First-principles data

| formula | symmetry | case | functional | remark | result |
|---|---|---|---|---|---|
| monoclinic zirconia | P21/c | N(O)-Mg(Zr) complex, in its lowest form at each charge | r2SCAN meta-GGA | not checked against measurements | relaxation volume at charge +2, Fermi level at the top of the valence band 4.2 Å³; relaxation volume in charge state +2 with the Fermi level at the conduction band minimum 4.4 Å³ |
| tetragonal molybdenum disilicide | I4/mmm | Nb diffusion via vacancies, on Mo's site, paired with a vacancy of Mo | r2SCAN meta-GGA | not checked against measurements; a structure wasn't relaxed in its final electronic state; an upper bound; activation energies built on it missed their lab check | E_m in the (001) plane 6.37 eV; upper bound on the migration barrier for three-dimensional diffusion 9.07 eV; peak energy of the highest impurity–vacancy exchange step, measured from the most strongly bound impurity–vacancy pair 5.67 eV |
| amorphous In-Zn-O with In:Zn = 1:2 | - | O atom (bonded to 1 In and 3 Zn; 2.48 Å from the defect) at an O vacancy holding one H (charge -1; as H on metal; the missing O was bonded to 5 Zn; nearest metals Zn at 1.8 Å, Zn at 1.9 Å, Zn at 2.1 Å, Zn at 2.2 Å and Zn at 2.3 Å) | r2SCAN meta-GGA | such values missed their lab check; a learned potential made the glass; it may ionize in a larger cell; metals trap two of the electrons, and in HSE06 such forms are almost never as stable as charge +1 | ¹⁷O NMR quadrupolar coupling parameter C_Q 3.39 MHz; asymmetry parameter η of the electric field gradient tensor 0.85 |
| amorphous Ga-Zn-O with Ga:Zn = 2:1 | - | O atom (bonded to 2 Ga and 2 Zn; 2.49 Å from the defect) at interstitial H (charge -1; as H on metal; nearest metals Ga at 1.7 Å, Zn at 1.8 Å, Ga at 2.2 Å, Zn at 3.0 Å and Ga at 3.1 Å) | r2SCAN meta-GGA | such values missed their lab check; a learned potential made the glass; usually not the lowest form at this charge | ¹⁷O NMR quadrupolar coupling parameter C_Q 1.69 MHz; asymmetry parameter η of the electric field gradient tensor 0.72 |
| reaction Sc(acac)3* → Sc(CH3C(O)CHC(CH2)O)(acac)2* + H* on Al/Sc-terminated Al3Sc(111) precovered with 1.5 acac per nm² | - | 2.03 nm² cell, acac: acetylacetonate | harmonic transition-state theory on optB88-vdW//rev-vdW-DF2 | the same calculation in rev-vdW-DF2 missed its lab check on clean surfaces' barriers; the barrier may be too high, as the path starts above the reactants' lowest state; the layer rearranges into a higher form than its reference, and a lower one may exist; may be too fast, as any rise to the separated fragments isn't counted | log10 of the forward rate constant in s⁻¹ at 200 °C 3.5; log10 of the forward rate constant in s⁻¹ at 300 °C 5.1; log10 of the forward rate constant in s⁻¹ at 400 °C 6.3; log10(reaction probability per collision from the gas) at 300 °C, site blocking by the layer ignored 0.0 |
| amorphous In-Ga-Zn oxide (In:Ga:Zn = 2:1:1) | - | In atom (with a share of the trapped electrons; neighbours O at 2.08, 2.15 and 2.18 Å; nearest metal In at 2.85 Å; 2.3 Å from the defect) at an O vacancy holding one H (charge -1; as H on metal; the missing O was bonded to 1 In and 2 Ga; nearest metals Ga at 1.9 Å, Ga at 2.0 Å, In at 2.3 Å, In at 3.0 Å and Zn at 3.5 Å) | HSE06 ΔSCF on r²SCAN geometries | not checked against measurements; a learned potential made the glass; it may ionize in a larger cell; metals trap two of the electrons, and in HSE06 such forms are almost never as stable as charge +1; without the cell's charged background, about 0.2 eV higher per unit of positive charge | E_B(In 3d) − ⟨E_B(In 3d, defect-free film)⟩ -0.55 eV |
| gas-phase ligand exchange Ti(N(CH3)2)2Cl2 + BH3 → TiH(N(CH3)2)2Cl + BH2Cl | - | - | collision-limit rate theory on PW6B95-D3(BJ)//ωB97X-D3(BJ) | not checked against measurements; no saddle was found, and the real rate may be far lower | log10 of an upper limit on the rate constant (cm³ molecule⁻¹ s⁻¹) at 100 °C in the high-pressure limit -21.5; log10 of an upper limit on the rate constant (cm³ molecule⁻¹ s⁻¹) at 200 °C in the high-pressure limit -18.7; log10 of an upper limit on the rate constant (cm³ molecule⁻¹ s⁻¹) at 300 °C in the high-pressure limit -16.8; log10 of an upper limit on the rate constant (cm³ molecule⁻¹ s⁻¹) at 400 °C in the high-pressure limit -15.5 |
| *HCOOH → *HCOO + *H on C2H5*-precovered Ru(10-15), 5.9 C2H5* nm⁻² | - | 1.35 nm² cell | RPBE//rev-vdW-DF2 | the layer rearranges into a higher form than its reference, and a lower one may exist; the layer has a lower arrangement that the search missed; the search may have missed a lower arrangement of the layer; the reactant is unbound in this method, so this means little | activation barrier relative to the adsorbed reactant 0.31 eV |
| bare NiSi(010), in the setting Pnma, whose b is the shortest axis | - | Si atom (bonded to 2 F, and to 2 Si of the surface) of intact adsorbed SiF2, coverage 0.89 per nm² | r²SCAN on r²SCAN+rVV10 geometries | the thin slab distorts; the surface is metastable, as it has a lower form; at best metastable, as a reacted form is lower | initial-state Bader charge of Si (no core hole) 1.59 e; Bader atomic charge q(Si) in the core-hole final state, hole charge counted 0.91 e; number of electrons gained by the adsorbate on core-hole formation from Bader analysis, which overestimates the charge transfer 1.52 |
| hydroxylated (101) face of α-cristobalite SiO2 with 4.9 OH nm⁻² present as single silanols | - | band of the O-H stretch of OH bonded to In (2 modes per cell) at the reacting site before the step In-O-H* + HfCl4 → In-O-HfCl3* + HCl (earlier: InMe3 binds at O-H and loses Me as CH4, then H2O replaces the grafted group's Me with OH, releasing CH4 (twice)), 1.6 nm² cell | DFT (PBEsol) | not checked against measurements | IR intensity per cell with the field normal to the surface 21 km/mol |
| the reaction NiCp(NO)* → Ni(NO)* + (Cp)* on Si-terminated NiSi2(111) precovered with 5.2 CH3 per nm² | - | 1.15 nm² cell | r²SCAN+rVV10//rev-vdW-DF2 | the same calculation in rev-vdW-DF2 missed its lab check on clean surfaces' barriers | activation barrier relative to the adsorbed reactant 1.32 eV; apparent activation barrier, referenced to the gas-phase reactant -0.01 eV; E_TS(covered) − E_TS(clean), both relative to the gas phase 1.45 eV |
| zinc-blende ZnSe | F-43m | Cu on Zn's site, net spin 1 μB at charge 0 and 0 μB at charge -1 | r2SCAN meta-GGA | from an extrapolated curve; such barriers missed their lab check, and real ones can be far lower | classical hole capture barrier at charge -1 from the configuration coordinate diagram 0.29 eV |
| wurtzite-type ZnO containing Ga at 4.17% of cation sites and charge-balancing cation vacancies at 2.08% of cation sites | - | stress-free, one quasi-random Zn45Ga2O48 cell, lowest unconstrained path found for polarization reversal in 48 formula units | r2SCAN meta-GGA | not checked against measurements | barrier height for polarization switching 48.8 meV per formula unit |
| clean Sc2O3(111) surface of the bixbyite phase | - | ligand transfer O* + CCl4 → O-CCl3* + Cl*, which hands Cl to a top Sc atom (originally bonded to 5 O), 1.67 nm² cell | HSE06-D3(BJ)//r²SCAN+rVV10 | not checked against measurements; the ligand ends on another atom | reaction energy ΔE_r from the isolated reactants to the product -3.51 eV |
| As substituting for Si at the metastable form of the coincidence interface of Si-terminated NiSi2(111) with N-terminated TiN(111) | - | one solute atom per 0.88 nm², matched at 7:12 surface cells, rotated by 10.9°, TiN strained by -2.8% and -2.8% | DFT (PBEsol) | not checked against measurements; an idealized interface, with no sites tried inside the TiN; the clean interface may be only metastable | impurity segregation energy at the most favourable site with respect to a substitutional lattice site in bulk NiSi2 (negative = exothermic) -0.40 eV |
| reaction IrCp(CO)2* + O* → Ir(cyclo[CCHCHCHCH])(CO)2* + OH* on Ir(211) precovered with 7.7 O per nm² | - | 1.82 nm² cell | r²SCAN+rVV10//rev-vdW-DF2 | the same calculation in rev-vdW-DF2 missed its lab check on clean surfaces' barriers; the clean surface's cell may differ in width | E_TS(covered) − E_TS(clean), both relative to the gas phase 3.00 eV |
| amorphous phase of In-Ga-Zn-O with 1:3:6 cation stoichiometry | - | Zn atom (with a share of the trapped electrons; neighbours O at 1.93, 2.04 and 2.06 Å; nearest metal Ga at 2.53 Å; 1.64 Å from the defect) at an O vacancy (charge 0; the missing O was bonded to 1 Ga and 3 Zn; nearest metals Ga at 1.6 Å, Zn at 1.6 Å, Zn at 2.1 Å, Zn at 2.4 Å and Ga at 3.4 Å) | HSE06 ΔSCF on r²SCAN geometries | not checked against measurements; a learned potential made the glass | E_B(Zn 2p) − ⟨E_B(Zn 2p, defect-free film)⟩ 0.02 eV |
| aluminum nitride | - | v(Al)-Zn(Al) complex, charge 0, spin 1, about Cs symmetry, nucleus: Al with 4 N at 1.87 to 1.88 Å, 3.82 Å from the atom with the most spin, mean of 2 alike | r²SCAN on HSE06 geometries | the ground state is unsure; may be spin-contaminated | quadrupole coupling constant C_Q(²⁷Al) 3.01 MHz; site spin magnetisation (Voronoi-cell integration) -0.001 electrons |
| zinc oxide | - | v(Zn)-Ga(Zn) complex, in its lowest form at each charge | HSE06 hybrid DFT | not checked against measurements | relaxation volume at charge +1, Fermi level at the top of the valence band 5.0 Å³; relaxation volume in charge state +1 with the Fermi level at the conduction band minimum 7.6 Å³; rate of change of the formation energy with equibiaxial tensile strain in (001), charge +1, Fermi level at the top of the valence band -42 meV/%; strain sensitivity of the defect formation energy under [100] uniaxial tensile stress, signed minimum over orientations (q = +1, Fermi level at VBM) -19 meV/%; max ∂E_form/∂ε for [100] uniaxial stress, tension positive, maximum taken over orientations, charge state q = +1, ε_F = VBM -8 meV/% |
| OH/H-terminated Ge(100)-(2×1) (one of each per dimer, all OH on the same side of the dimer row) | - | surface Ge atom (bonded to 3 Ge, and to O of the adsorbate; 1.7 Å below the adsorbate-free surface's top heavy atom) beside reacted CO (turned into CHO2 (with OH from the slab, on Ge)), coverage 0.78 per nm² | r²SCAN+rVV10 | other products may be lower | shortest Ge–Ge bond 2.44 Å; upper end of the Ge–Ge bond-length range 2.50 Å; Ge–O bond length to the adsorbate 1.88 Å |
| bilayer of GaSe-type GaInS2 (S-In-Ga-S from the bottom) on ZrS2 in AbC BaaB stacking | - | sites lettered from the bottom, anions in capitals, strained to a common lattice | optB86b-vdW | not checked against measurements | calculated band gap E_g 1.13 eV |
| diffusion of the interstitial O along the coincidence interface of Si-terminated NiSi2(111) with Ta-terminated WC-type TaN(0001) | - | matched at 7:12 surface cells, rotated by 10.9°, TaN strained by -1% and -1% | DFT (PBEsol) | the same calculation in r2SCAN missed its lab check; an idealized interface | migration activation energy E_a,m parallel to [-101] 1.80 eV; migration activation energy E_a,m parallel to [1-21] 1.80 eV; excess migration barrier over bulk for the easiest direction 1.05 eV; migration barrier in the easiest direction minus the bulk's, plus the segregation energy -0.97 eV |
| β-Si3N4(0001) surface with 6.0 NH2 groups and 6.0 NH groups per nm² | - | etch step (*N)2(*NH)Ti(NH2) + HCl(g) → (*N)2(*NH)TiCl + NH3(g) (HCl replacing NH2; Ti in place of the reacting Si atom), 1.50 nm² cell | transition-state theory on r²SCAN+rVV10 | this method missed its lab check on barriers; a higher saddle may lie on the way; the saddle covers only a later part of the step | lg(k/s⁻¹) for surmounting the energy barrier from the path's initial geometry at 25 °C 11.7 |
| gaseous ZrH3 | - | name: zirconium trihydride | G0W0@ωB97X-D3(BJ)//ωB97X-D3(BJ) | not checked against measurements | binding energy of occupied level 1, counted from the highest, with levels of like energy grouped 7.7 eV; binding energy of occupied level 2, counted from the highest, with levels of like energy grouped 10.5 eV; binding energy of occupied level 3, counted from the highest, with levels of like energy grouped 11.4 eV; binding energy of occupied level 4, counted from the highest, with levels of like energy grouped 11.5 eV; binding energy of occupied level 5, counted from the highest, with levels of like energy grouped 37.4 eV; binding energy of occupied level 6, counted from the highest, with levels of like energy grouped 38.1 eV |